[DFT (LDA)] Pd3Sn (space group P-6m2), +2.4% (0001) biaxial strain: lattice parameter a = 3.076 Å, lattice parameter c = 8.076 Å, theoretical density = 10.99 g/cm³, mean nearest-neighbour (NN) spacing = 2.672 Å, shortest Pd–X distance (X in the first shell) = 2.654 Å, first-shell Pd bond distance (max.) = 3.076 Å